{"compound": "O-transfer step from adsorbed CFO to the Pt(111) surface, CFO* → CF* + O*", "method": "r2SCAN+rVV10//rev-vdW-DF2", "remark": "not checked against measurements", "ΔE_rxn (species adsorbed separately) [eV]": 0.21}
{"compound": "reaction Si3H8* → SiH3SiH2* + SiH3* on Si-terminated CoSi2(111) precovered with 0.7 iPr-dad per nm²", "system": "1.49 nm² cell, iPr-dad: 1,4-diisopropyl-1,4-diazabutadiene", "method": "optB88-vdW//rev-vdW-DF2", "remark": "not checked against measurements", "ΔE_rxn (species adsorbed separately) [eV]": -1.30}
{"compound": "the reaction CH2CH(CH2)O* → CH2CHCH2* + O* on Ir(100)", "method": "r2SCAN+rVV10//rev-vdW-DF2", "remark": "not checked against measurements", "ΔE_rxn (species adsorbed separately) [eV]": -0.22}
{"compound": "chd* → cyclo[CH2CHCHCHCHCH]* + H* over ruthenium (0001) precovered with 5.9 chlorine atoms per nm²", "system": "1.02 nm² cell, chd: 1,3-cyclohexadiene", "method": "r2SCAN+rVV10//rev-vdW-DF2", "remark": "not checked against measurements", "ΔE_rxn (species adsorbed separately) [eV]": -0.40}